Calculated properties

r2SCAN meta-GGA gives Ti₄CN₃ in Pmmm, no. 47 an intrinsic resistivity at 300 K of 17.8 micro-ohm cm. r2SCAN meta-GGA predicts that Ti2GeN in R-3m has an intrinsic resistivity at 300 K of 30.1 micro-ohm cm.